First-principles data

According to PBE, Al3As2Sb (I-4m2) has a volume per atom of 25.6 Å3/atom.

At the r2SCAN level, Mn2Fe3Pt3 (Pmm2) shows a net magnetization of 2.15 μB/atom.

At the r2SCAN level, Ru4Pt (P-3m1) (-3% biaxial strain parallel to (0001)) shows a near-Fermi-level density of states (DOS, window half-width ≈ 0.2 eV) of 0.806 states/eV per atom, a strain energy per atom of 55.16 meV/atom and a ⟨σ∥⟩ (tension positive) of -23.15 GPa.

According to PBE, ordered AlP0.5As0.5 (P3m1) (pressurized to 2 GPa) has a cell length a of 3.930 angstrom, a c lattice constant of 12.92 angstrom, a crystallographic density Dx of 3.072 g cm⁻³, an average nearest-neighbor distance of 2.397 angstrom, a d_min(P–first shell) of 2.373 angstrom and a maximum distance from P to its first-shell neighbors of 2.392 angstrom.

At the HSE06@PBE level, ordered Ga0.5Al0.5N (P3m1) (+2% [0001] uniaxial strain, lateral dimensions fixed) shows a computed band gap Eg of 3.82 eV.

According to LDA, cubic ZnS (-0.5% biaxial strain parallel to (111)) has a strain energy per atom of 0.469 meV/atom and a ⟨σ∥⟩ (tension positive) of -0.803 GPa.

At the RPBE level, NbMo7 (C2/m) (remark: without LO-TO splitting) shows a highest Γ-point phonon frequency of 264 cm⁻¹.

According to GW (G0W0 from PBE), ScGa2AlN4 (P3m1) (+3.6% biaxial strain parallel to (0001)) has a computed lowest direct band-gap energy E_dir of 2.870 eV.

According to GLLB-SC, GeSi2O6 (C222) has a conduction-band effective mass of 0.60 mₑ.

According to mBJ, Mg4ZnCdO6 (Pm) (-0.5% biaxial strain parallel to (001)) has a computed lowest direct band-gap energy E_dir of 4.340 eV.

According to PBE, Ga3Al2NAs4 (R3m) has a near-Fermi-level density of states (DOS, window half-width ≈ 0.2 eV) of 0.073 states/eV per atom.

According to PBEsol, YGaAlN3 (C2/m) has a crystallographic density Dx of 5.730 g cm⁻³, an average nearest-neighbor distance of 2.072 angstrom, a cell length a of 14.48 angstrom, a b of 3.110 angstrom, a c lattice constant of 6.093 angstrom and a cell angle beta (conventional cell) of 106.0 deg.

At the LDA level, ordered Cd0.5Zn0.5S (P-4m2) (under uniaxial strain of -1% in the [110] direction) shows a conduction-band effective mass of 0.14 mₑ.

According to HSE06@PBE, Ga7AlP3As5 (Pm) (+2% (001) biaxial strain, out-of-plane dimension fixed) has a computed band gap Eg of 1.44 eV.

According to PET-OMAD-S+D3(BJ) (machine-learned potential), CuGaPCl (I2_12_12_1) (+2% (100) biaxial strain, out-of-plane dimension fixed) has a strain energy per atom of 5.781 meV/atom and a ⟨σ∥⟩ (tension positive) of 2.242 GPa.

At the PET-OMat-S (machine-learned potential) level, MoCo9 (P-6m2) (remark: without LO-TO splitting) shows a highest Γ-point phonon frequency of 269 cm⁻¹.